Simulation summary

MgCdSnGeO6 [No. 146], (0001)-plane biaxial strain: +1.5%
functional: r²SCAN
m_e*: 0.25 m₀

MgCdTe2 [No. 160]
functional: GLLB-SC
m_e*: 0.14 m₀

spinel ZnGa2O4 [No. 227]
functional: PBE
m_e*: 0.22 m₀

ZrO2 [No. 29], (100)-plane biaxial strain: -1%
functional: mBJ
m_e*: 1.32 m₀

Ba3ZrTi2O9 [Pmm2], at 16 GPa
functional: GLLB-SC
m_e*: 0.92 m₀

Zn2GaAl3O8 [No. 8]
functional: mBJ
m_e*: 0.41 m₀

Mg3ZnSn2O8 [R-3m]
functional: PBEsol
m_e*: 0.24 m₀

HfZrCl4F4 [No. 3]
functional: GLLB-SC
remark: doubtful
m_e*: 2.74 m₀

InGaScAlO6 [No. 146], -0.5% [0001] uniaxial strain
functional: LDA
m_e*: 0.36 m₀

NaLaSn2O6 [No. 123]
functional: PBE+D3
m_e*: 0.18 m₀

HfSnO4 [No. 166]
functional: r²SCAN
m_e*: 0.38 m₀

BaTiS3 [No. 160]
functional: PBE
m_e*: 0.63 m₀

Li2SiO3 [Cmc21], -2.4% biaxial strain in the (001) plane
functional: PBEsol
m_e*: 0.56 m₀

Sr4AlVO8 [No. 12]
functional: vdW-DF-cx
remark: doubtful
m_e*: 1.57 m₀

Rb2NiF6 [No. 225]
functional: PBE
m_e*: 3.69 m₀

SnSi2 [No. 44], [010]–[001] shear strain: +2.25%
functional: PBE
remark: doubtful: the gap is so narrow that the bands may be inverted
m_e*: 0.21 m₀